DFT results

## H interstitial defect in a low-density amorphous InGaZnO4 network (5.53 g cm⁻³), mean over sites
r2SCAN results
remark: a learned potential made the glass; not checked against measurements; some of its traps are shallow in r2SCAN, and may ionise in a larger cell
energy as a hydroxyl beside two trapped electrons less that as a hydride (charge -1): -0.45 eV